Computed values

## elementary step C₂H₄* → CH₂CH* + H* on the Ni-terminated (100) surface of δ-Ni₂Si (axes b < a < c)
harmonic transition-state theory on optB88-vdW//rev-vdW-DF2 results
remark: the same calculation in rev-vdW-DF2 missed its lab check on barriers
lg(k_fwd/s⁻¹) at 200 °C: 2.9
lg(k_fwd/s⁻¹) at 300 °C: 4.6
lg(k_fwd/s⁻¹) at 400 °C: 5.7
300 °C reverse rate constant per site at unit coverages, log10(k/s⁻¹): 9.2
log10 of the reaction probability per gas-surface collision at 300 °C: -0.5

## gas-phase dissociative electron attachment e⁻ + GaH2(SMe) → GaH2⁻ + SMe
PBE0-D3(BJ)//ωB97X-D3(BJ) results
remark: not checked against measurements
minimum energy thermochemically required for the reaction at 0 K: 2.37 eV